Simulation summary

B4 magnesia, -1.6% uniaxial strain parallel to [1$\bar{1}$00]; DFT (PBEsol); lowest optical phonon at the zone centre (negative if imaginary) 182.8 cm⁻¹
Bi$_2$RuAlO$_6$ (P4/mmm); r2SCAN meta-GGA; lattice constant a 5.511 Å; lattice constant c 3.780 Å; density 9.286 g/cm³; mean distance to the nearest neighbour 2.051 Å